DFT results

Calculations on the junction between InSb$_{0.0625}$As$_{0.9375}$ and AlSb$_{0.4375}$As$_{0.5625}$ (substrate: InAs(001)) with HSE06+SOC yield a conduction band discontinuity ΔE$_c$ (positive if higher in AlSb0.4375As0.5625) of 1.00 eV, a valence band discontinuity ΔE$_v$ (positive if higher in InSb0.0625As0.9375) of 0.0770 eV, a computed bandgap of InSb0.0625As0.9375 of 0.212 eV and a computed bandgap of AlSb0.4375As0.5625 of 1.29 eV. Calculations on cubic gallium arsenide (110) covered by rhombohedral NaTlO$_2$ (10$\bar{1}$4) with r2SCAN+rVV10 with HSE06 band edges yield a valence band discontinuity ΔE$_v$ (positive if higher in NaTlO$_2$) of -2.18 eV and a conduction band discontinuity ΔE$_c$ (positive if higher in NaTlO$_2$) of -1.66 eV. With r2SCAN+rVV10 with HSE06 band edges, we obtain for cubic lanthanum nitride (100) covered by cubic calcium oxide (100) a valence band discontinuity ΔE$_v$ (positive if higher in CaO) of -2.25 eV and a conduction band discontinuity ΔE$_c$ (positive if higher in CaO) of 2.42 eV. With a dielectric-dependent hybrid+SOC, we obtain for the junction between β-In$_{0.25}$Al$_{0.75}$GaO$_3$ and β-Ga$_{0.5}$Al$_{1.5}$O$_3$ (substrate: β-Al$_{0.5}$Ga$_{1.5}$O$_3$(001)) a conduction band discontinuity ΔE$_c$ (positive if higher in β-Ga0.5Al1.5O3) of 0.907 eV, a computed bandgap of β-In0.25Al0.75GaO3 of 5.58 eV and a computed bandgap of β-Ga0.5Al1.5O3 of 6.75 eV. With r2SCAN+rVV10, we obtain for cubic manganese(II) oxide (100) deposited on orthorhombic scandium(III) sulfide (001) a separation work of 1.12 J/m^2, a shortest interatomic distance across the interface of 2.02 Å and a potential step due to the interface dipole of -1.04 eV. With r2SCAN+rVV10, we obtain for full-Heusler Co$_2$FeAl (111) deposited on monoclinic yttrium orthosilicate (10$\bar{1}$) a shortest interatomic distance across the interface of 1.83 Å and a potential step due to the interface dipole of 0.823 eV. Calculations on pyroxene-type BiGaO$_3$ (010) covered by hexagonal aluminum nitride (11$\bar{2}$0) with r2SCAN+rVV10 with HSE06 band edges yield a valence band discontinuity ΔE$_v$ (positive if higher in AlN) of 0.556 eV and a conduction band discontinuity ΔE$_c$ (positive if higher in AlN) of 3.26 eV. With DFT (r2SCAN), we obtain for CrB-type zirconium monosilicide a magnetic moment of 0.00 Bohr magnetons per atom. Calculations on InTa on amorphous HfO2 with DFT (r2SCAN) (remark: a learned potential made the glass) yield a vacuum WF of the gate electrode with the dielectric removed of 4.19 eV and a work of adhesion W$_{ad}$ for rigid separation of 0.672 J/m^2. With r2SCAN+rVV10, we obtain for face-centered cubic aluminum (110) deposited on wurtz-stannite AgCd$_2$GaS$_4$ (100) a shortest interatomic distance across the interface of 2.25 Å and a potential step due to the interface dipole of -0.510 eV. With r2SCAN+rVV10 with HSE06 band edges, we obtain for rhodium (001) bonded to magnesium gallate (001) an n-type SBH of 2.05 eV. With r2SCAN+rVV10, we obtain for Pm-3m NiAl(110) on P42/mnm SnO2(100) a shortest interatomic distance across the interface of 1.80 Å and a potential step due to the interface dipole of -0.951 eV. Calculations on the (112) TiIr$_5$Si surface (space group P4/mmm, No. 123) with DFT (r2SCAN) yield an E$_{surf}$ of 2.41 J/m^2. With r2SCAN+rVV10 with HSE06 band edges, we obtain for PtSeS on ZrS2 a conduction band discontinuity ΔE$_c$ (positive if higher in PtSeS) of 0.378 eV. With r2SCAN+rVV10, we obtain for hexagonal zinc oxide (11$\bar{2}$0) deposited on monoclinic arsenic telluride (001), lattice match 2 a separation work of 0.525 J/m^2, a shortest interatomic distance across the interface of 1.89 Å and a potential step due to the interface dipole of 0.490 eV. With r2SCAN+rVV10, we obtain for hexagonal gallium nitride (11$\bar{2}$0) deposited on orthorhombic indium phosphate (011) a shortest interatomic distance across the interface of 1.94 Å. With r2SCAN+rVV10 with HSE06 band edges, we obtain for monoclinic copper germanium sulfide (010) covered by titanium dioxide (101) (I4$_1$/amd) a valence band discontinuity ΔE$_v$ (positive if higher in TiO$_2$) of -2.82 eV and a conduction band discontinuity ΔE$_c$ (positive if higher in TiO$_2$) of -0.459 eV. With r2SCAN+rVV10, we obtain for Mn5Si3-type pentatitanium trisilicide (10$\bar{1}$0) deposited on hexagonal aluminum nitride (10$\bar{1}$0) a shortest interatomic distance across the interface of 2.02 Å and a potential step due to the interface dipole of 0.0161 eV. With r2SCAN+rVV10, we obtain for tantalum nitride (10$\bar{1}$1) (P$\bar{6}$m2) deposited on orthorhombic YGe (010) a separation work of 3.54 J/m^2, a shortest interatomic distance across the interface of 2.56 Å and a contact potential of 0.0538 eV. With r2SCAN+rVV10 with HSE06 band edges, we obtain for trigonal silica (10$\bar{1}$0) covered by cubic cadmium fluoride (110) a valence band discontinuity ΔE$_v$ (positive if higher in CdF$_2$) of -1.87 eV and a conduction band discontinuity ΔE$_c$ (positive if higher in CdF$_2$) of -4.51 eV. With r2SCAN+rVV10, we obtain for P63/mmc Sm(0001) on Fm-3m CaSe(100) a shortest interatomic distance across the interface of 2.95 Å and a potential step due to the interface dipole of 1.00 eV. Calculations on a molybdenum sulfide selenide/platinum disulfide van der Waals heterostructure with HSE06 with r2SCAN's spin-orbit shift yield a computed bandgap of PtS$_2$ of 2.62 eV and a computed bandgap of MoSeS of 1.94 eV. With DFT (r2SCAN), we obtain for Zr$_{13}$Be$_4$B$_{22}$ (space group P$\bar{6}$, No. 174) (partner: Mg(0001)) an adhesion work on the Mg(0001) surface (r2SCAN meta-GGA) of 3.68 J/m^2 and a wetting ratio W$_{ad}$/2γ with Mg(0001) (r²SCAN) of 3.01. With r2SCAN+rVV10 with HSE06 band edges, we obtain for a film of hexagonal YCu$_5$ (10$\bar{1}$0) on cubic germanium (100) (remark: this method failed a lab check: a barrier's change between two metals on one substrate) an n-type SBH of 0.625 eV and a p-type SBH of 0.0461 eV.